Calculated properties

non-crystalline SiO<sub>2</sub> with 4.1 surface OH groups per square nanometer, reaction O-H* + HfI4 → O-HfI3* + HI at a full inhibitor layer of bis(dimethylamino)dimethylsilane (bound by SiMe2(NMe2)2 + H* → SiC4H12N* + C2H7N; 2.1 per nm²), in-plane cell area 1.45 nm²
functional: r2SCAN+rVV10
remark: one patch of a glass that a learned potential made; the slab has a lower form
length of the reacting H–I bond in the transition-state structure: 1.80 Å
length of the reacting Hf–O bond in the transition-state structure: 2.04 Å
shortest reacting O–H bond distance in the transition-state structure, of 3: 1.01 Å
longest reacting O–H bond distance in the transition-state structure, of 3: 1.58 Å
length of the reacting Hf–I bond in the transition-state structure: 2.94 Å

amorphous HfO2 with 6.7 OH per nm², reaction O-H* + HfI4 → O-HfI3* + HI at a full inhibitor layer of butanethiol (bound by BuSH + OH* → C4H9S* + H2O; 3.3 per nm²), 1.19 nm² cell
functional: r2SCAN+rVV10
remark: one patch of a glass that a learned potential made
length of the reacting H–I bond in the transition-state structure: 1.64 Å
length of the reacting Hf–O bond in the transition-state structure: 1.97 Å
length of the reacting O–H bond in the transition-state structure: 1.94 Å
length of the reacting Hf–I bond in the transition-state structure: 3.56 Å